Simulation summary

Q: What does r2SCAN+rVV10 give for monoclinic Br2CdFTl in P21/m (-1% biaxial strain parallel to (001))?
A: The lowest optical phonon at the zone centre (negative if imaginary) is 36.24 cm⁻¹.

Q: What does PBEsol give for tetragonal As2Ge2NbZr in P4mm (in the HfZrGe2As2 lattice)?
A: The lowest optical phonon at the zone centre (negative if imaginary) is 97.22 cm⁻¹.